Simulation summary

compound	symmetry	functional	electron mass (in the ab plane) [m_e]	electron mass (along c) [m_e]
PrH2Br	R-3m	r²SCAN+rVV10	0.72	1.4